| Crystal | Symmetry | Case | Method | Result |
|---|---|---|---|---|
| YInO3 | R32, no. 155 | - | DFT-PBEsol | calculated smallest direct gap 2.624 eV |
| PbSrFeBiO6 | F-43m, no. 216 | at 4 GPa | DFT-r2SCAN | magnetic moment 0.31 μB per atom |